First-principles data

formula & case & theory & result \\
\hline
free-standing single-layer hexagonal BN & recoil ejection of N from the surface, PKA: outermost N, 3 N-B bonds to the surface, recoil energy 20.71 eV at polar angle 25° from the outward normal, random unblocked azimuth, 4.06 nm² cell, 0 K, single MD trajectory & r²SCAN molecular dynamics & mag. moment on the N (atomic spheres, 3.8 fs) 0.00 Bohr magnetons; mag. moment on the N (atomic spheres, 7.41 fs) 0.00 Bohr magnetons; mag. moment on the N (atomic spheres, 10.92 fs) 0.00 Bohr magnetons; mag. moment on the N (atomic spheres, 16.1 fs) 1.08 Bohr magnetons; mag. moment on the N (atomic spheres, 22.26 fs) 1.26 Bohr magnetons; mag. moment on the N (atomic spheres, 29.6 fs) 1.51 Bohr magnetons \\
clean Mo(110) surface after addition of 3.6 N/nm² & recoil ejection of N from the surface, PKA: outermost N with 3 N–Mo bonds to the surface, E$_{PKA}$ = 7.295 eV, direction: outward normal, cell: 0.84 nm², temperature: 0 K, one trajectory & r²SCAN molecular dynamics & mag. moment on the N (atomic spheres, 5.59 fs) 0.00 Bohr magnetons; mag. moment on the N (atomic spheres, 12.78 fs) 0.81 Bohr magnetons; mag. moment on the N (atomic spheres, 24.02 fs) 1.54 Bohr magnetons; mag. moment on the N (atomic spheres, 40.22 fs) 1.77 Bohr magnetons; mag. moment on the N (atomic spheres, 59.87 fs) 1.87 Bohr magnetons \\